formula; space group; system; functional; result
Ce2N3Os; Immm, No. 71; 189Os Mössbauer resonance; DFT-r2SCAN; Os isomer shift relative to a ¹⁸⁹Ir source -0.36 mm/s
Cs4OsO6; R-3c; 189Os Mössbauer spectrum; DFT-r2SCAN; Os isomer shift relative to a ¹⁸⁹Ir source -2.64 mm/s
Ca2H6Os; Fm-3m, No. 225; 189Os Mössbauer resonance; DFT-r2SCAN; "Os isomer shift relative to a ¹⁸⁹Ir source 0.17 mm/s; Os Mössbauer quadrupole coupling constant e²qQ 0.00 mm/s"
Mo3OsBe8; P3m1; 189Os Mössbauer spectrum; DFT-r2SCAN; Os isomer shift relative to a ¹⁸⁹Ir source -0.41 mm/s